DFT results

Formula & Symmetry & Case & Theory & Result \\
\hline
H2InCl5 & P1 & on the lattice of H2GaCl5 & GW (G₀W₀@r²SCAN) & calculated min. direct gap 6.461 eV \\
CaCu2In & P4/mmm & - & MS2 & atomic volume 19 Å^3/atom \\
Mg5TiGa2 & C222, #21 & - & MACE-MPA-0 (machine-learned potential) & Voigt–Reuss–Hill shear modulus 13.85 GPa; aggregate Young's modulus Y (VRH) 38.14 GPa; VRH Poisson's ratio 0.377; polycrystalline longitudinal elastic wave velocity vl 4.630 km/s; shear sound speed (polycrystalline) 2.057 km/s; Debye characteristic temperature from elastic data 256.4 K \\
CrMn2Ni & Fm-3m, #225 & - & PET-OMat-S (machine-learned potential) & lowest zone-center optical phonon frequency (negative if imaginary) 201.8 1/cm \\